1. In5GaSe6, 2D sheet, in-plane strain: +4.8%, biaxial: DFT (LDA) E_vac − E_CBM 5.1 eV
2. Y4AgHg2Ga [R-3m]: DFT-r2SCAN ρ 7.923 g/cm³, mean NN distance 3.138 Å, length of lattice vector a 5.169 Å, lattice parameter c 25.39 Å, mean Ga-site bond distance (CN = 14) 3.388 Å
3. GeSSe, 2D sheet: DFT-r2SCAN ΔEf -0.2 eV atom⁻¹
4. zirconium trisulphide [P2_1/m], at the lattice parameters of TiS3: PET-OMat-S+D3(BJ) (machine-learned potential) bulk modulus K 90 GPa